{"compound": "AlSbTe", "space_group": "Pnma", "system": "temperature: 300", "method": "r2SCAN", "lattice thermal conductivity in its best direction at 300 K by the Boltzmann equation in r2SCAN [W/(m K)]": 11.62, "mean lattice thermal conductivity with one isotope of each element at 300 K by the Boltzmann equation in r2SCAN [W/(m K)]": 6.41, "share of the heat-carrying phonons' scattering that is by four-phonon collisions at 300 K by the Boltzmann equation in r2SCAN [%]": 9.0, "free path beyond which half of the heat is carried at 300 K by the Boltzmann equation in r2SCAN [nm]": 45.3, "lattice thermal conductivity along a at 300 K by the Boltzmann equation in r2SCAN [W/(m K)]": 4.25, "lattice thermal conductivity along b at 300 K by the Boltzmann equation in r2SCAN [W/(m K)]": 11.62}
{"compound": "BaGa2SiS6", "space_group": "P1", "system": "(001) surface", "method": "r2SCAN", "remark": "may be polar", "surface energy [J/m²]": 0.52}
{"compound": "Ag2PdO3", "space_group": "Cm", "method": "r2SCAN", "density [g/cm³]": 7.66, "energy above competing phases [meV/atom]": 28, "cohesive energy [eV/atom]": 3.36}
{"compound": "Ba2VWO6", "space_group": "Fm-3m", "method": "r2SCAN+U", "computed least direct gap [eV]": 1.21}
{"compound": "Rb5CuAs2", "space_group": "P63/mmc", "method": "r2SCAN", "electronic permittivity": 5.70}
{"compound": "LiTiPtIn", "space_group": "F-43m", "system": "temperature: 300", "method": "derived from AMSET without the carriers' screening of phonons (r2SCAN's bands fitted to HSE06's, with spin-orbit coupling), and from the phonons' Boltzmann equation (r2SCAN)", "peak figure of merit with holes at 600 K for the lattice scaled from 300 K": 1.14}
{"compound": "Au3NbTe4", "space_group": "P-43m", "system": "temperature: 900, carriers: electrons, doping: 19", "method": "phonons at Γ and the response to a field (r2SCAN+rVV10)", "static permittivity, as AMSET was given it": 11.1, "polar phonon's effective energy [meV]": 11}
{"compound": "Ag2BeGeS4", "space_group": "I-4", "method": "HSE06", "computed least direct gap [eV]": 2.66}